SiO2 on Si(001) (model 4), Si atom (bonded to 1 H at 1.47 Å and 3 Si at 2.38 to 2.43 Å; 0.8 Å into the Si from the interface) in a stack
functional: HSE06 ΔSCF
remark: atoms' shifts narrowly missed their lab check; one small model of the interface; the frozen core made Si's shifts 12% too large in test molecules
Si 2p core-level shift with respect to the mean binding energy in the silicon interior: 0.24 eV